Simulation summary

O/Rh(111) with 4.0 O atoms nm⁻² adsorbed on the originally clean surface, 0.75 nm² slab cell
functional: r2SCAN+rVV10
remark: from a provisional projection; r2SCAN+rVV10's magnetism here may be an artefact
average O-Rh ICOHP for added O at an fcc hollow site bonded to 3 Rh: -3.33 eV
avg. O-Rh ICOBI bond order (fcc hollow, added O bonded to 3 Rh): 0.46